Simulation summary

Crystal  Symmetry  System  Theory  Calculated VBM–CBM gap [eV]
In8SnPb intermetallic  C2/m  -2.4% (010) biaxial strain  HSE06  0.0
BaPtCd3 intermetallic  I4mm  -  BLYP  0.0